First-principles data

| formula | space group | functional | calculated electronic band gap [eV] |
|---|---|---|---|
| Bi7Al8W(BO3)16 | C2 | HSE06 hybrid DFT | 3.00 |
| IrGaSrO6 | No. 149 | HSE06 hybrid DFT | 0.80 |